First-principles data

## Pd2Cu9Au3 [I4/mmm]
r2SCAN meta-GGA results
ΔEf: 0.02 eV/atom

## monoclinic GaInLa2O6 [No. 14]
r2SCAN meta-GGA results
ΔEf: -2.92 eV/atom

## orthorhombic GeSi3W2 [No. 38]
GGA-PBEsol results
ΔEf: -0.32 eV/atom

## tetragonal Ag2MgSiTe4 [No. 121]
r2SCAN meta-GGA results
ΔEf: -0.33 eV/atom

## Hg8SeTe7 [P-42m]
N12 results
ΔEf: -0.15 eV/atom

## orthorhombic Ag6Au2Sb [No. 71]
r²SCAN+rVV10 results
ΔEf: 0.01 eV/atom

## monoclinic Al4Au2Sc3 [No. 12]
GGA-PBEsol results
ΔEf: -0.67 eV/atom

## orthorhombic CrF5K2O [No. 63]
TM results
remark: doubtful: it includes the strain energy of another functional's geometry
ΔEf: -2.62 eV/atom

## chalcopyrite-type zinc silicon diphosphide
GGA-PBEsol results
ΔEf: -0.32 eV/atom
experiment: formation enthalpy = -123.9 kJ/mol

## orthorhombic Ni2RhSc3Si3 [No. 38]
PET-OMat-S (machine-learned potential) results
ΔEf: -0.90 eV/atom

## orthorhombic Au3BaSr [No. 38]
r2SCAN meta-GGA results
ΔEf: -0.80 eV/atom

## monoclinic Li3O3PS [No. 8]
HSE06 hybrid DFT results
remark: doubtful: it includes the strain energy of another functional's geometry
ΔEf: -2.09 eV/atom

## orthorhombic AlLaPt [No. 62]
HSE06 hybrid DFT results
remark: doubtful: it includes the strain energy of another functional's geometry
ΔEf: -1.18 eV/atom

## δ-Al3Pd2
optB88-vdW results
remark: doubtful: it includes the strain energy of another functional's geometry
ΔEf: -0.78 eV/atom

## monoclinic S8Sn2TaTi [No. 10]
HSE06+D3(BJ) results
remark: doubtful: it includes the strain energy of another functional's geometry
ΔEf: -0.94 eV/atom

## orthorhombic gallium orthovanadate (GaVO4) [No. 63]
r²SCAN+rVV10 results
ΔEf: -2.37 eV/atom

## AlGa3S4I4 [Cm]
HSE06+D3(BJ) results
ΔEf: -0.98 eV/atom

## hexagonal InMg2Ni3 [No. 194]
r2SCAN meta-GGA results
ΔEf: -0.16 eV/atom

## Sr5SSe4 [I4/mmm]
DFT-LDA results
remark: doubtful: it includes the strain energy of another functional's geometry
ΔEf: -2.14 eV/atom

## hexagonal niobium(IV) telluride (NbTe2) [No. 187]
PET-OMAD-S (machine-learned potential) results
remark: doubtful: it includes the strain energy of another functional's geometry
ΔEf: -0.46 eV/atom

## NbAlC [P4/nmm]
r2SCAN meta-GGA results
ΔEf: -0.31 eV/atom

## tetragonal PdTiZr [No. 123]
OFR2 results
remark: doubtful: it includes the strain energy of another functional's geometry
ΔEf: -0.44 eV/atom

## orthorhombic BPtV [No. 63]
GGA-PBEsol results
ΔEf: -0.66 eV/atom

## orthorhombic As3Fe3TaTi2 [No. 38]
GGA-PBEsol results
ΔEf: -0.66 eV/atom